Computed values

When C12H18O4 [P-1] is calculated with r2SCAN+rVV10, the electron mass (at 3° from b) is 40 m_e.
We ran r2SCAN on Fe₂Pt₃Cu [P4/mmm] and found that its interband ε2 (3 eV) is 16 and its interband ε2 (5 eV) is 6.0.
When LiNi6O6F [I4/mmm] is calculated with r2SCAN+U, the net moment is 0.0 μB/atom.
When TiTaO4 [I41md] is calculated with HSE06, the calculated least direct gap is 2.09 eV and the calculated band gap with spin-orbit coupling is 2.04 eV.
When Y₂Rh₂ZnAl [Ibam] is calculated with r2SCAN (remark: metallic, and in good metals electrons carry most of the heat), the bulk over shear modulus is 3.83, the longitudinal sound speed is 4.46 km/s, the transverse sound speed is 1.96 km/s, the mean sound speed is 2.22 km/s, the Debye temperature is 246 K and the minimum lattice thermal conductivity is 0.65 W/(m K).
We ran r2SCAN on Y₃Rh₂Sn₃ [P6̄2m] and found that its states at the Fermi level is 0.54 per eV per atom.
We ran r2SCAN+rVV10 on Na2Mn2TiTe6 [C2/m] and found that its sizes of spin moments (with spin-orbit coupling, Mn) is 4.09 μB, its sizes of spin moments (with spin-orbit coupling, Ti) is 0.33 μB and its net spin moment (with spin-orbit coupling) is 8.16 μB per formula unit.
We ran r2SCAN on TaNb6Sb [Amm2] and found that its mean Bader charge (Ta) is -0.03 e, its mean Bader charge (Nb) is 0.19 e and its mean Bader charge (Sb) is -1.09 e.
When Na₂CrH₂F₈ [C2/m] is calculated with r2SCAN+U, the bulk modulus is 37 GPa.
When K₂LiCrCl₆ [P3̄m1] is calculated with r2SCAN+U+rVV10, the distance to the next valence band of its spin is 0.01 eV.
When Na₂Pb₃I₈ [C2/m] is calculated with r2SCAN+rVV10, the mean Bader charge (Na) is 0.87 e, the mean Bader charge (Pb) is 1.01 e and the mean Bader charge (I) is -0.60 e.
When HfVSi₂O₇ [C2] is calculated with r2SCAN+U, the bulk over shear modulus is 2.10, the longitudinal sound speed is 7.19 km/s, the transverse sound speed is 3.88 km/s, the mean sound speed is 4.33 km/s, the Debye temperature is 569 K and the minimum lattice thermal conductivity is 1.6 W/(m K).
We ran r2SCAN on TaCoGa [P6̄m2] and found that its energy of formation is -0.2 eV/atom.
When Rh₂CuZn [Cm] is calculated with r2SCAN, the energy of formation is -0.1 eV/atom.
When XeTe₄O₄F₂₀ [P1̄] is calculated with r2SCAN+rVV10, the energy above hull is 125 meV/atom, the cohesive energy is 3.12 eV/atom, the density is 4.34 g/cm³ and the formation energy with spin-orbit coupling is -1.760 eV/atom.
We ran HSE06 on K₂CaYbP₂ [P4̄m2] and found that its calculated band gap is 1.6 eV.
We ran r2SCAN on EuCuSb [P6₃/mmc] and found that its mean Bader charge (Eu) is 1.35 e, its mean Bader charge (Cu) is -0.28 e and its mean Bader charge (Sb) is -1.07 e.
We ran r2SCAN on Ti4SbAsN2 [P-6m2] and found that its unscreened plasma energy of free electrons is 3.96 eV, its least unscreened plasma energy over polarisations is 3.70 eV, its lowest plasmon is 17.14 eV, its plasmonic quality −ε1/ε2 at 633 nm is 0.01, its sunlight absorbed by an opaque piece is 42 % and its daylight through a 10 nm film is 25 %.
We ran r2SCAN on ZrGeSi [Cmcm] and found that its elastic constant (C11) is 226 GPa, its elastic constant (C12) is 69.9 GPa, its elastic constant (C13) is 88.7 GPa, its elastic constant (C22) is 196 GPa, its elastic constant (C23) is 61.8 GPa and its elastic constant (C33) is 265 GPa.
When RbKTcF₆ [P3̄1c] is calculated with r2SCAN, the site moments (Tc) is 1.74 μB and the site moments (F) is 0.07 μB.
We ran r2SCAN on CaRhAsO₆ [P3̄1c] and found that its plasma frequency is 0.46 eV, its rms Fermi velocity is 1.01 ×10⁵ m/s, its resistivity times mean free path is 292 ×10⁻¹⁶ Ω m², its lowest plasma frequency is 0.15 eV, its highest plasma frequency is 0.56 eV and its resistivity times mean free path along best axis is 212 ×10⁻¹⁶ Ω m².
When AgRhF₆ [P1̄] is calculated with r2SCAN, the energy above hull is 0.0 meV/atom, the cohesive energy is 3.29 eV/atom and the density is 5.01 g/cm³.
We ran r2SCAN on IrPtSb₄ [P2₁/c] and found that its colour CIELAB (L*) is 78, its colour CIELAB (a*) is -2, its colour CIELAB (b*) is -2 and its colour CIELAB (C*) is 3.
We ran r2SCAN on Au₂GeBi₂ [P1̄] and found that its mean Bader basin volume (Au) is 24.6 Å³, its mean Bader basin volume (Ge) is 18.1 Å³ and its mean Bader basin volume (Bi) is 27.6 Å³.